Compound  Space group  Case  Functional  Remark  ΔE_sub [eV]
Y3O  R-3c, No. 167  fluorine-on-oxygen substitution (F_O), 1 in 8  BEEF-vdW  -  0.80
stannite Cu2HgSnTe4  -  beryllium-on-copper substitution (Be_Cu), 1 in 8  SevenNet-l3i5 (machine-learned potential)  -  -0.15
Ta2Si (ditantalum silicide)  I4/mcm, No. 140  manganese-on-silicon substitution (Mn_Si), 1 in 8  r2SCAN  -  1.42
La6IrTe2  P31m  Se substituting for Te, 1 in 6  PBEsol  -  -0.36
PtTe  R-3m, No. 166  vanadium-on-platinum substitution, 1 in 14  PET-MAD-S 1.6 (machine-learned potential)  doubtful: it includes the strain energy of another functional's geometry  0.70
CuGa5Te8  C2  Sb substituting for Te (site 1 of 4), 1 in 24  r2SCAN+SOC  doubtful: it includes the strain energy of another functional's geometry  0.73
TiIr2Al8  Immm, No. 71  silver-on-iridium substitution (Ag_Ir), 1 in 6  PBEsol  -  2.23
CsH2I  Pmmn, No. 59  tellurium-on-iodine substitution (Te_I), 1 in 8  WC  doubtful: it includes the strain energy of another functional's geometry  3.09
Hf2CrN3  P-3m1  Co substituting for Cr, 1 in 8  MACE-MPA-0 (machine-learned potential)  -  1.00
weissbergite (TlSbS2)  P-1  P substituting for S (site 4 of 4), 1 in 16  PET-OMat-S (machine-learned potential)  -  1.56
Cr3Si-type Mo3Sn  -  titanium-on-tin substitution (Ti_Sn), 1 in 8  r2SCAN+SOC  -  -0.58
CaNi4O8  R-3m, No. 166  boron-on-oxygen substitution (B_O) (site 1 of 2), 1 in 16  PBEsol  -  1.61